- clean (100) surface of TiN, TiBr4 adsorbed on a full inhibitor layer of aniline (bound by aniline → C6H6N* + ½ H2; 4.5 per nm²), less one molecule per cell,, lateral cell area 1.78 nm², under 10 Pa of gas: transition-state theory on optB88-vdW//r2SCAN+rVV10 (remark: not checked against measurements; with estimated vibrations) log10(equilibrium coverage) of the molecularly adsorbed species at 400 °C, as a fraction of sites and with reactions neglected -8.1